First-principles data

* (101) surface of α-cristobalite SiO2 with a single-silanol density of 4.9 nm⁻², surface O atom (bonded to H and Si, and to Zr of the adsorbate; 0.2 Å above the adsorbate-free surface's top heavy atom) beside intact adsorbed ZrBr4, surface coverage 0.61 nm⁻²: r2SCAN on r2SCAN+rVV10 geometries Bader charge of O (ground state) -1.47 e, Bader charge of O (with the core hole, counting its charge) -0.88 e
* magnesia, H interstitial complexed with B at the Mg position, charge +2, atom: O with 1 H at 0.98 Å and 5 Mg at 2.14 to 2.19 Å, 1.0 Å from the defect: DFT-r2SCAN Bader charge of O (ground state) -1.52 e, change in the Bader charge of O (from the perfect crystal) 0.15 e